Calculated properties

Formula; Symmetry; Method; Result
HfNi6Sc3Zr2; C2/m, no. 12; PET-OMat-S (machine-learned potential); E_f -0.45 eV atom⁻¹
Sb4Se7Sn; P-3m1, no. 164; rVV10; E_f -0.29 eV atom⁻¹
Ga3IrSr; I4mm, no. 107; GGA-PBEsol; "lowest Γ-point phonon frequency excluding acoustic modes (imaginary reported as negative) 78.60 cm⁻¹; ρ_ph(300 K) in the ab plane 21.47 micro-ohm cm; c-axis ρ_e-ph at 300 K 36.65 micro-ohm cm; electron-phonon coupling constant λ 0.607; mean free path l_e of conduction electrons at 300 K 5.555 nm"
Ag4GaInZn2; Cmmm, no. 65; r2SCAN+SOC; calculated band-gap energy 0.00 eV